{"compound": "MnP-type palladium monosilicide", "space_group": "Pnma", "system": "(100) surface plane, t_film = 11.1 Å", "method": "GGA-PBEsol", "work function [eV]": 4.88}
{"compound": "monoclinic Y₂La₄O₉", "space_group": "C2/m", "system": "(001) surface plane, t_film = 8.8 Å", "method": "GGA-PBE", "avg. NN distance r_NN [Å]": 2.300, "slab thickness between the outermost nuclei [Å]": 7.494, "shortest interatomic distance d_min [Å]": 2.205}
{"compound": "monoclinic lithium hafnate", "space_group": "C2/m", "system": "Nb incorporated on the Hf sublattice, doped with 16.7% niobium", "method": "DFT-LDA", "remark": "doubtful", "total magnetization of the cell [Bohr magnetons]": 0.925, "highest spin moment of any atom [Bohr magnetons]": 0.543}
{"compound": "orthorhombic RbO", "space_group": "Immm", "system": "(100) surface plane, t_film = 6.2 Å", "method": "HSE06@PBE", "conduction band minimum below the vacuum level [eV]": 1.10}
{"compound": "monoclinic SnGeSeS₃", "space_group": "Pm", "method": "PBE+D3(BJ)", "enthalpy of mixing ΔH_mix from the P2/m end members SnGeSe₄ and SnGeS₄ [meV atom⁻¹]": 3.736}
{"compound": "ferroelectric LiNbO3", "space_group": "R3c", "system": "(11-20) surface, 10.3 Å film", "experiment": "LiNbO3 (R3c): electron affinity 1.5 eV", "method": "HSE06@PBE", "conduction band minimum below the vacuum level [eV]": 3.05}
{"compound": "orthorhombic InNiPdSb", "space_group": "Pmn2₁", "method": "PET-OMat-S (machine-learned potential)", "formation energy per atom [eV atom⁻¹]": -0.29}
{"compound": "monoclinic Al₄ScYN₆", "space_group": "Cm", "method": "rSCAN", "remark": "doubtful: it includes the strain energy of another functional's geometry", "formation energy per atom [eV atom⁻¹]": -1.67}
{"compound": "cubic Cd₂KCsCl₆", "space_group": "Fm-3m", "method": "revPBE+D3(BJ)", "bulk modulus K [GPa]": 32}
{"compound": "monoclinic SnSi₄C₅", "space_group": "Cm", "system": "neutral interstitial Cu atom, 30-site supercell, all Δμ = 0 relative to the elemental phases", "method": "r2SCAN meta-GGA", "remark": "doubtful: it includes the strain energy of another functional's geometry", "formation enthalpy [eV]": 5.26}
{"compound": "HfSn3O8", "space_group": "Pmmm", "system": "Ga substituting for Sn (site 2 of 3), 1 in 6", "method": "GGA-PBE", "total magnetization of the cell [Bohr magnetons]": 0.915, "highest spin moment of any atom [Bohr magnetons]": 0.137}
{"compound": "4H-tin disulfide", "system": "ultrathin sheet, 3 monolayers", "experiment": "SnS2 (P-3m1): electron affinity 4.16 eV (single crystal, 300 K, slight surface contamination, possible band bending, XPS and IPES)", "method": "PBE+D3", "conduction band minimum below the vacuum level [eV]": 5.26}
{"compound": "InGaAsSb", "space_group": "P3m1", "method": "GGA-PBEsol", "a [Å]": 4.293, "c [Å]": 7.150}
{"compound": "CdHgZn2S4", "space_group": "P3m1", "system": "(11-20) surface, 3.9 Å film", "method": "r2SCAN meta-GGA", "remark": "doubtful: it includes the strain energy of another functional's geometry", "specific surface energy [J m-2]": 0.30}
{"compound": "spinel zinc rhodium oxide", "system": "neutral vacancy on the Rh sublattice, 56-site supercell, all Δμ = 0 relative to the elemental phases", "method": "RPBE", "remark": "doubtful: it includes the strain energy of another functional's geometry", "formation enthalpy [eV]": 0.51}
{"compound": "trigonal MoTaN₂", "space_group": "P-3m1", "system": "(10-10) surface plane, t_film = 9.9 Å", "method": "GGA-PBE", "remark": "doubtful: it includes the strain energy of another functional's geometry", "specific surface energy [J m-2]": 2.02}